According to SOGGA, the (001) surface of Rh2Ni3 in Immm (12.8 Å film) has a magnetic moment of 0.7 Bohr magnetons per atom.
According to r²SCAN+rVV10, a (101)-oriented MgCo$_5$Ga$_4$ surface in No. 123 (d$_{slab}$ = 11.2 Å) (remark: doubtful) has a magnetic moment of 0.4 Bohr magnetons per atom.
According to PBEsol, a (100)-oriented BaMn$_2$PAs surface in No. 107 (d$_{slab}$ = 3.8 Å) has a magnetic moment of 1.1 Bohr magnetons per atom.
According to r2SCAN, Fe$_9$Ge in No. 12 has a magnetic moment of 2.3 Bohr magnetons per atom.
According to LDA, a (010)-oriented Na$_2$CuF$_4$ surface in No. 14 (d$_{slab}$ = 13.8 Å) has a magnetic moment of 0.1 Bohr magnetons per atom.
According to PBEsol, a (101)-oriented FeNi$_2$ surface in No. 141 (d$_{slab}$ = 10.3 Å) has a magnetic moment of 1.4 Bohr magnetons per atom.
According to optPBE-vdW, a (11$\bar{2}$0)-oriented Fe$_2$Co$_3$Ni$_2$ surface in No. 160 (d$_{slab}$ = 4.9 Å) has a magnetic moment of 1.7 Bohr magnetons per atom.
According to r2SCAN, a (100)-oriented film of FeGe$_2$ (≈9 Å thick, Ge → Si substitution at the outermost Ge sites) has a magnetic moment of 0.5 Bohr magnetons per atom.
According to r2SCAN, V$_3$Se$_3$S in No. 8 (remark: doubtful: the cells may be in different spin or electronic states, so their differences needn't come from the stated change) has a magnetic moment of 1.0 Bohr magnetons per atom.
According to HSEsol, a (001)-oriented surface of westerveldite (FeAs) (d$_{slab}$ = 11.8 Å) (remark: not the ground state) has a magnetic moment of 1.0 Bohr magnetons per atom.
At the PBEsol+SOC level, a (001)-oriented FeTi$_2$O$_5$ surface in No. 63 (d$_{slab}$ = 5.0 Å) shows a magnetic moment of 0.5 Bohr magnetons per atom.
According to BEEF-vdW, the (001) surface of CuZn2P2O8 in P-1 (6.1 Å film) has a magnetic moment of 0.1 Bohr magnetons per atom.
According to HSE03, an ultrathin sheet of CoCrS$_2$Br$_2$ in No. 11 (2-layer slab) has a magnetic moment of 0.5 Bohr magnetons per atom.
At the PBEsol level, the (101) surface of FeIn2S4 in I-42m (4.9 Å film) shows a magnetic moment of 0.6 Bohr magnetons per atom.
According to r2SCAN, a (100)-oriented EuPdGe$_3$ surface in No. 107 (d$_{slab}$ = 8.9 Å) has a magnetic moment of 1.4 Bohr magnetons per atom.
At the HSE12 level, a (001)-oriented MnAl$_2$Ge surface in No. 63 (d$_{slab}$ = 11.8 Å) shows a magnetic moment of 0.7 Bohr magnetons per atom.